Computed values

hexagonal AlAs3Mn2 [P-6m2] by DFT-PBEsol → lattice constant a 3.750 Å, lattice constant c 8.141 Å, density 6.058 g/cm³, mean distance to the nearest neighbour 2.518 Å, shortest distance from Mn to its first shell of neighbours 2.479 Å, longest distance from Mn to its first shell of neighbours 2.761 Å
hexagonal Sb2VW [P-6m2] by MACE-MPA-0 (machine-learned potential) (remark: doubtful: it relaxed to a cell whose proportions differ from the given one's by over 8%) → shear modulus (Hill average) 45.70 GPa, Young's modulus (Hill average) 118.2 GPa, elastic constant C11 138.4 GPa, elastic constant C12 43.96 GPa, elastic constant C13 97.77 GPa, elastic constant C33 146.4 GPa
CsCl-type RuSi by DFT-PBE → volume 12.7 Å³/atom
monoclinic InNi3Sn3 [Cm] by SevenNet-0 (machine-learned potential) (remark: without LO-TO splitting) → highest zone-center phonon 209 cm-1